Computed values

Ca5Ir (space group Pnma) (r2SCAN structure, axes c < a < b) was studied in r2SCAN + Boltzmann transport with a constant mean free path (remark: this method missed its lab check), where its apparent carrier concentration from the magnitude of the mean Hall coefficient at 295 K equals 0.920 ×10²² cm⁻³ and its Hall mobility per nm of mean free path at 295 K equals 2.26 cm²/(V s).

Ga on the Sn site (Ga_Sn) in rutile SnO2 (space group P42/mnm) (charge -1, no free-carrier scattering, 1e20 defects/cm³, averaged over directions) was studied in HSE06 (partly with r2SCAN force constants) + T-matrix and Boltzmann transport (remark: the same calculation in r2SCAN missed its lab check on dopants that give free carriers; the defect's scattering is probably a little low), where its κ_ph at T = 200 K equals 71.0 W/mK, its κ_ph at T = 400 K equals 31.6 W/mK and its κ_ph at T = 600 K equals 20.2 W/mK.

Within HSE06-D3(BJ)//r2SCAN+rVV10, the reaction [C2H5O]* + Ru(tmm)(CO)3 → [C2H5O]Ru(tmm)(CO)2* + CO (Ru(tmm)(CO)3 = tricarbonyl(trimethylenemethane)ruthenium) at a full inhibitor layer of ethanol (bound by EtOH + OH* → C2H5O* + H2O; 4.7 per nm²) on a-Ta2O5 (4.7 OH/nm²) (1.27 nm² cell) (remark: not checked against measurements; one patch of a glass that a learned potential made; the slab has a lower form) is found to have a reaction energy to the fully separated products, referenced to the separated reactants of 1.70 eV.

Within r2SCAN+rVV10, the etch step (*Ge)2(*GeCl)SiCl + Cl2(g) → (*Ge)2SiCl2 + *GeCl2 (Cl2 breaking the Si-Ge dimer bond; Ge in place of three of the site's Si neighbours) on Si(100)-(2×1) passivated with one Cl per dimer atom (two per dimer) (1.18 nm² cell) is found to have a zero-point energy correction to the pre-reaction adsorption energy of 0.01 eV and a change in zero-point energy from the separated reactants to the product of 0.04 eV.